{"formula": "WTiMoS6", "case": "two-dimensional (2D) nanosheet, uniaxial strain εyy = +1%, y in-plane and ⊥ shortest lattice vector", "xc": "PBE", "electron affinity χ [eV]": 5.83}
{"formula": "ordered Hf0.5Zr0.5Se5", "case": "two-dimensional (2D) nanosheet, biaxial strain ε∥ = +1%", "xc": "r2SCAN+SOC", "electron affinity χ [eV]": 5.23}